DFT results

At the optB88-vdW level, Sn4GeSi3 (Cm) (remark: doubtful: it includes the strain energy of another functional's geometry) shows a mixing energy relative to Ge5Si3 and Sn5Si3 in the Cm structure of 8.190 meV/atom.